Simulation summary

## CaZn2Al2 (I4/mmm)
r2SCAN results
highest phonon energy: 37 meV

## C<sub>3</sub>OY<sub>8</sub> (R-3m)
r2SCAN results
highest phonon energy: 63 meV

## AlCu (C2/m)
r2SCAN results
highest phonon energy: 48 meV

## AgCa<sub>2</sub>Si<sub>3</sub> (Fmmm)
r2SCAN results
highest phonon energy: 60 meV

## OZr<sub>3</sub> (R32)
r2SCAN results
highest phonon energy: 54 meV

## La2Ir2Cu (Immm)
r2SCAN results
highest phonon energy: 28 meV

## As<sub>2</sub>Sc<sub>3</sub>Te (P6<sub>3</sub>/mmc)
r2SCAN results
highest phonon energy: 34 meV

## B2 TiRu (Pm-3m)
r2SCAN results
highest phonon energy: 48 meV

## Rh<sub>7</sub>Sn<sub>6</sub>Y<sub>4</sub> (Im-3m)
PBEsol + SOC results
highest phonon energy: 30 meV

## Mg<sub>3</sub>PdPt<sub>2</sub>Sc<sub>3</sub> (P-62m)
PBEsol + SOC results
highest phonon energy: 41 meV

## MoNbW<sub>6</sub> (P4/mmm)
PBEsol + SOC results
highest phonon energy: 32 meV

## β-nickel monoaluminide
r2SCAN results
highest phonon energy: 47 meV

## Ta3CoAl2C (Fd-3m)
r2SCAN results
highest phonon energy: 86 meV

## PrOs2Si2 (I4/mmm)
r2SCAN results
highest phonon energy: 51 meV

## La2Mg4NiCu (Amm2)
r2SCAN results
highest phonon energy: 32 meV

## Ca<sub>2</sub>In<sub>2</sub>NSr<sub>2</sub> (I4<sub>1</sub>/amd)
r2SCAN results
highest phonon energy: 51 meV

## NiPdSi<sub>2</sub> (P2<sub>1</sub>/m)
r2SCAN results
highest phonon energy: 51 meV

## Al<sub>5</sub>IrY (P4/mmm)
r2SCAN results
highest phonon energy: 50 meV

## Cd3ZnTe4 (P-43m), holes
PBEsol on HSE06 bands + SOC results
highest phonon energy: 23 meV

## Cu<sub>4</sub>Ge (I4/m)
r2SCAN results
highest phonon energy: 30 meV

## ordered Sc<sub>1.5</sub>In<sub>0.5</sub>N (P6<sub>3</sub>/mmc)
r2SCAN results
highest phonon energy: 69 meV

## Ni<sub>3</sub>PdSi<sub>4</sub> (P2<sub>1</sub>/m)
r2SCAN results
highest phonon energy: 52 meV

## Cu3Au-type Pt<sub>3</sub>Ti
PBEsol + SOC results
highest phonon energy: 33 meV

## Li4RhH4 (I4/m)
r2SCAN results
highest phonon energy: 200 meV